ωB97M-V//ωB97X-D3(BJ) run on gas-phase ion-pair dissociation e⁻ + YCl2(NCO) → YCl(NCO)⁺ + Cl⁻ + e⁻ (remark: not checked against measurements) finished: 0 K thermochemical limit for the reaction = 8.19 eV